First-principles data

Tl2HfBr2I4 (#12)
functional: HSE06 hybrid DFT
enthalpy of formation: -1.14 eV per atom

Rb2CaCdF6 (#225), In(Cd) center, on 1 of 4 sublattice sites
functional: HSE06 hybrid DFT
remark: doubtful: it includes the strain energy of another functional's geometry
substitution energy E_sub: 1.18 eV

MnFeBr4 (#166), neutral V(Fe) center, 24-atom supercell, referenced to the pure elements
functional: r²SCAN+rVV10
remark: doubtful: the run may have ended in a false, metastable or unconverged electronic or spin state
formation energy E_f: 0.68 eV

Pd2Ni6N, (111) thin film, slab thickness of about 8 Å, indexed in the ordered cell, Ni atoms nearest the surface replaced with Co
functional: r2SCAN meta-GGA
theoretical electronic band gap: 0.00 eV

LaPt3Al2 (#191), neutral V(La) center, 36-atom supercell, referenced to the pure elements
functional: HSE06 hybrid DFT
remark: doubtful: it includes the strain energy of another functional's geometry
formation energy E_f: 2.99 eV

ScAl2B3N6 (#8), neutral B(i) center, 36-atom supercell, referenced to the pure elements
functional: r²SCAN+D3(BJ)-ATM
remark: doubtful: a reported test of magnetic order or of stability may not show what is said of it
formation energy E_f: 0.66 eV

La3Pt3Ni (#44), (1 0 0) slab, film 10.1 angstroms in thickness
functional: HSE12s
mean density of states in a window of roughly ±0.2 eV centred on E_F: 0.488 states/eV per atom

CsFe2Se3 (#63), (1 1 0) slab, film 7.4 angstroms in thickness
functional: r2SCAN meta-GGA
remark: doubtful: it includes the strain energy of another functional's geometry
surface formation energy: 0.13 J/m^2

K2Ag2GeSe4 (Fddd), (001) surface, 10.7 Å film
functional: HSE06 hybrid DFT
theoretical smallest direct gap: 2.710 eV

TiTa4C4 (#87)
functional: DFT (PBEsol)
theoretical electronic band gap: 0.00 eV

RbLiRuF6 (P312), (11-20) surface, 7.9 Å film
functional: r2SCAN meta-GGA
highest spin magnetic moment among all atomic sites: 2.396 μB

Sc2Ge (P4/nmm), (001) surface, 7.4 Å film
functional: r2SCAN meta-GGA
theoretical electronic band gap: 0.00 eV